DFT results

LDA predicts that ScTiPbN in P-3m1 (P-3m1 order with 17% unlike pairs) (remark: doubtful: it includes the strain energy of another functional's geometry) has an energy relative to the P-3m1 order with 0% unlike pairs of 5.388 meV/atom.
WC predicts that TiNbAlC in P-3m1, no. 164 (P-3m1 ordering, 17% unlike pairs) (remark: doubtful: it includes the strain energy of another functional's geometry) has an energy relative to the P-3m1 order with 0% unlike pairs of -9.026 meV/atom.
r²SCAN+D3(BJ) predicts that Ga2TeS in P3m1, no. 156 (P3m1 ordering, 17% unlike pairs) has an energy relative to the P-3m1 order with 0% unlike pairs of 0.239 meV/atom.
RPA@r²SCAN gives TaPtSe4 in P2/m, no. 10 (remark: doubtful: the cell's symmetry or starting geometry may have kept it from a lower structure) an energy relative to the P-3m1 order with 0% unlike pairs of 92.40 meV/atom.